Computed values

With PBE0-D3(BJ)/SMD//B3LYP-D4, we obtain for the aqueous-phase hydrolysis of the Ge-O linkage by H3O⁺ in the Ge(OGeH3)2(OH)-OGeH3 cluster representing GeO2 (3 added explicit waters, c(etchant) = 1 mol/L, along the associative path) (remark: this method missed its lab check; in ωB97M-V/SMD it lies below a neighboring minimum, so is no barrier from that side; probably too high, as the hydronium must stay beside the bond) a relative Gibbs energy of TS2 (hydrogen transfer, 25 °C, separated reactants as zero) of 46.0 kJ mol⁻¹. With LC-ωPBE-D3(BJ)/SMD//B3LYP-D4, we obtain for the cleavage of the Si–O bond by HF in water for the Si(OH)F2-OSiH3 cluster model of SiO2 (6 added explicit waters, c(etchant) = 1 mol/L, along the associative path) (remark: this method missed its lab check; in ωB97M-V/SMD it lies below a neighboring minimum, so is no barrier from that side) a relative Gibbs energy of TS2 (hydrogen transfer, 25 °C, separated reactants as zero) of 30.9 kJ mol⁻¹.